{"compound": "a single Al adatom at a B step (with a triangular microfacet) of Al(111)", "method": "transition-state theory on r²SCAN+rVV10", "remark": "this method missed its lab check on barriers", "rate per path of descending the step by a hop (25 °C) [s⁻¹]": 3.4e+09, "rate per path of descending the step by a hop (100 °C) [s⁻¹]": 1.2e+10, "rate per path of descending the step by a hop (250 °C) [s⁻¹]": 5.4e+10}
{"compound": "isolated Ru adatom at the A-type step (square microfacet) of Ir(111)", "method": "transition-state theory on RPBE with r²SCAN+rVV10's prefactor", "remark": "the same calculation in r2SCAN+rVV10 missed its lab check on barriers; functionals disagree on its spin", "rate per path of descending the step by a hop (25 °C) [s⁻¹]": 1400, "rate per path of descending the step by a hop (100 °C) [s⁻¹]": 100000, "rate per path of descending the step by a hop (250 °C) [s⁻¹]": 1.3e+07, "rate per path of descending the step by a hop (400 °C) [s⁻¹]": 2e+08}
{"compound": "lone copper adatom at an A step on Cu(111) whose edge has silicon in every second site", "method": "transition-state theory on r²SCAN+rVV10", "remark": "this method missed its lab check on barriers; the added element's arrangement is assumed", "rate per path of descending the step by a hop (25 °C) [s⁻¹]": 1.1e+07, "rate per path of descending the step by a hop (100 °C) [s⁻¹]": 1.3e+08, "rate per path of descending the step by a hop (250 °C) [s⁻¹]": 2.1e+09, "rate per path of descending the step by a hop (400 °C) [s⁻¹]": 9.7e+09}
{"compound": "isolated Ru adatom at the A-type step (square microfacet) of Pt(111)", "method": "transition-state theory on PBEsol", "remark": "the same calculation in r2SCAN+rVV10 missed its lab check on barriers; the adatom is metastable, as it's lower once it enters or rearranges the surface", "rate per path of descending the step by a hop (25 °C) [s⁻¹]": 42, "rate per path of descending the step by a hop (100 °C) [s⁻¹]": 6300, "rate per path of descending the step by a hop (250 °C) [s⁻¹]": 1.9e+06, "rate per path of descending the step by a hop (400 °C) [s⁻¹]": 4.5e+07}